diamond cubic Si (Fd-3m), interstitial Fe, charge +1, spin 3/2, about C3v symmetry, nucleus: Si with 4 Si at 2.33 to 2.39 Å and 1 Fe at 2.47 Å, 2.47 Å from the atom with the most spin | HSE06 hybrid DFT (remark: the isotropic part lacks core polarization) | ²⁹Si Fermi contact term 5.09 MHz | axial spin-dipolar term b of the ²⁹Si A-tensor (A∥ = a_iso + 2b) 0.97 MHz